As4TeSe5 (space group Cm) was studied in HSE, where its calculated least direct gap equals 1.95 eV and its calculated band gap with spin-orbit coupling equals 1.63 eV. Experimentally, As2Se2.5Te0.5 (alloy, amorphous) has an optical gap of 1.13 eV (298 K, photon energy where absorption coefficient is about 8 cm-1, optical transmission).

Within HSEsol, RaSrI4 (space group I41/amd) is found to have a calculated least direct gap of 4.15 eV, a density of 5.06 g/cm³ and an energy above competing phases of 31 meV/atom.

Within r²SCAN+rVV10, Li9Mn2P4Cl (space group I4/m) is found to have a calculated least direct gap of 1.70 eV.

SrRaSF2 (space group No. 129) was studied in HSE, where its calculated least direct gap equals 3.82 eV.

MoZn3N4 (space group No. 31) was studied in HSE, where its calculated least direct gap equals 3.56 eV.

Within HSE, Sn5Sb2Te6Se2 (space group No. 164) is found to have a calculated least direct gap of 0.28 eV.

Ta2Ti7MnO20 (space group No. 65) was studied in r²SCAN+U, where its calculated least direct gap equals 1.33 eV.

Hg3K2Ge2S8 (space group No. 5) was studied in HSE, where its calculated least direct gap equals 3.00 eV.

Be2SrF6 (space group No. 42) was studied in HSE, where its calculated least direct gap equals 9.90 eV.

Within HSE06+D3, LuF3 (space group No. 148) is found to have a calculated least direct gap of 8.72 eV, a density of 5.53 g/cm³ and an energy above competing phases of 217 meV/atom. In the lab, LuF3 (orthorhombic, Pnma) shows a density of 8.3 g/cm³ (298 K).

CoAcH6 (space group No. 166) was studied in HSE, where its calculated least direct gap equals 3.59 eV.

Cu3Li5Se4 (space group No. 215) was studied in r²SCANh, where its calculated least direct gap equals 2.18 eV, its density equals 4.50 g/cm³ and its energy above competing phases equals 15 meV/atom.

Within r²SCAN, TiF4 (space group No. 98) is found to have a calculated least direct gap of 4.76 eV.

Within HSE, TlCs2SbCl6 (space group No. 12) is found to have a calculated least direct gap of 2.40 eV.

Within HSE, HeFe2F6 (space group No. 225) is found to have a calculated least direct gap of 5.57 eV and a density of 3.32 g/cm³.

Within HSE, GaMg4LiO6 (space group No. 69) is found to have a calculated least direct gap of 6.16 eV, a density of 4.11 g/cm³ and an energy above competing phases of 20 meV/atom.